First-principles data

- alpha-BeO, oxygen divacancy (V$_\text{O}$–V$_\text{O}$), charge 0, atom: Be with 2 O at 1.65 Å, 1.6 Å from the defect: HSE06 ΔSCF on r2SCAN geometries (remark: such values missed their lab check, which had only other elements) core-level Be 1s binding-energy shift (relative to the perfect crystal) -0.94 eV